Computed values

## V2FeCo3 in C2, monoclinic, +4.5% equibiaxial strain in (001)
MS-B86bl results
remark: doubtful
magnetic moment: 0.84 μB/atom